Computed values

Task: estimate the result of a mean-field microkinetic model on optB88-vdW//rev-vdW-DF2 (worse than guessing on published processes) for rhodium thermal ALD on the Rh(100) surface by alternating Rh(acac)(CO)₂ and N₂H₄ pulses (doses: 10 Pa for 2 s then 100 Pa for 10 s, with 5 s purges, acac: acetylacetonate) (remark: this model missed its lab check; the model has no sink for the precursor's carbon, so any that stays limits growth; saturation is unsure, as dense layers rebuild the surface; self-limited growth, with solid C favoured).
Answer: net Rh atom uptake per ALD cycle at 400 °C 1.4 atoms/nm²